aqueous conversion of [Ga(C2H3O2)3(H2O)3] (octahedral, singlet, ligand bound by 3 carboxyl O) to [Ga(C2H3O2)3(H2O)2] (octahedral, singlet, ligand bound by 4 carboxyl O), balanced by liquid water; ligand, in any protonation state: acetate
functional: r²SCAN-D4/SMD//B3LYP-D4 with no outer waters
remark: not checked against measurements
standard Gibbs free energy change at 25 °C: 2.5 kJ/mol

tetragonal BaTiO3 (barium titanium oxide) (P4mm, no. 99), cleavage fracture on (101) planes, perovskite-type, tetragonal, separated at a 0.05 Å plane spacing with O outermost on both halves
functional: r2SCAN
remark: in r2SCAN the structure is unstable, or nearly so, even before it's strained
maximum local magnetic moment at a rigid opening of 2.6 Å: 0.12 μB
maximum local magnetic moment at a rigid opening of 3.6 Å: 0.21 μB

O2 adsorbed on the Ru(10-15) surface with 1.8 preadsorbed EtCp ligands per nm², periodic surface cell of 1.69 square nanometres
functional: rev-vdW-DF2
remark: an adsorbed state may be short-lived; it may split as it lands
minimum adsorbate–surface O–Ru distance: 1.97 Å
length of the O–O bond in the adsorbed state: 1.44 Å

solid Ti(iPr-amd)(C5Me5)(Et), P21/c phase, molecular solid, 8 formula units in each primitive cell
functional: r²SCAN+rVV10//rev-vdW-DF2
remark: the same calculation in rev-vdW-DF2 missed its lab check on differences between like compounds
static sublimation energy without vibrational contributions: 128.5 kJ/mol
sublimation enthalpy at 298 K from the static energy with a −2RT correction: 123.5 kJ/mol